Simulation summary

| compound | system | functional | remark | log10 of the forward rate constant in s⁻¹ (200 °C) | log10 of the forward rate constant in s⁻¹ (300 °C) | log10 of the forward rate constant in s⁻¹ (400 °C) | log10 of the backward rate constant in s⁻¹ (300 °C, per site at unit coverages) |
|---|---|---|---|---|---|---|---|
| the reaction SiClCH3* → CH3* + SiCl* on Ru(0001) | - | harmonic transition-state theory on RPBE//rev-vdW-DF2 | - | 5.1 | 6.3 | 7.3 | 6.5 |
| the reaction HCOOH* → HCO* + OH* on Mo(110) precovered with 5.3 Cl per nm² | 1.12 nm² cell | harmonic transition-state theory on rev-vdW-DF2 | this method missed its lab check on clean surfaces' barriers; the layer rearranges into a higher form than its reference, and a lower one may exist | 10.6 | 11.1 | 11.4 | -1.9 |